## rock-salt magnesia, Sc_Mg-Sc_Mg pair, charge 0, spin 1, about D2h symmetry, nucleus: Mg with 6 O at 2.08 to 2.15 Å, 2.95 Å from the atom with the most spin, mean of 4 alike
PBEsol on HSE06 geometries results
remark: the isotropic part lacks core polarization
isotropic part of the ²⁵Mg hyperfine tensor: -0.71 MHz
²⁵Mg axial hyperfine parameter b (A∥ = a + 2b): -0.22 MHz